Computed values

According to PBEsol, Ti2W2CoCu3 [No. 107] has a mean density of states in a window of roughly ±0.2 eV centred on EF of 0.836 states/eV per atom.